* MgTiZn (space group P4/nmm): BEEF-vdW DOS near EF (about ±0.4 eV) 0.773 states/eV per atom
* Ir5GaAl4 (space group P4/mmm): DFT-LDA DOS near EF (about ±0.4 eV) 0.394 states/eV per atom
* Ga2Sc4CN (space group P-3m1), neutral N monovacancy (V_N), 32-atom cell, chemical potentials of the pure elements: r2SCAN+SOC (remark: doubtful: it includes the strain energy of another functional's geometry) formation energy 4.79 eV
* ZnAuMgBa (space group R3m), (11-20) face, film thickness 9.4 Å: HSE06 hybrid DFT calculated band gap Eg 0.00 eV
* MnCs2Cl6 (space group Fm-3m), (110) face, film thickness 14.3 Å: WC EA 5.17 eV
* AlBi2ScO6 (space group P2_1/c): r2SCAN meta-GGA calculated largest energy gap near the Fermi level 3.108 eV, calculated electronic gap between occupied and empty levels 3.108 eV
* rhenium dioxide trifluoride (space group P2_1/c), substitutional Mo on the Re site (Mo_Re), 1 in every 8 substituted: DFT-LDA (remark: doubtful: it includes the strain energy of another functional's geometry) substitutional energy 0.79 eV
* Zn2SnGeAs4 (space group I-4): r2SCAN meta-GGA harmonic mean of the directional hole effective masses 0.081 m_e